DFT results

compound  case  method  remark  EB(Hf 4f7/2) − EB(substrate Hf 4f7/2) [eV]
fluorinated (001) surface of monoclinic HfO2 with a bridging F coverage of 7.6 nm⁻²  surface Hf atom (bonded to 4 O and 2 F, and to O of the adsorbate; 1.0 Å below the adsorbate-free surface's top heavy atom) beside intact adsorbed iPrOH, coverage 0.95 per nm²  PBEsol ΔSCF on r2SCAN+rVV10 geometries  its lab check passed, but had no case like this; one of several forms of this termination; the surface is metastable, as it has a lower form; less sure for a transition metal in a compound  0.13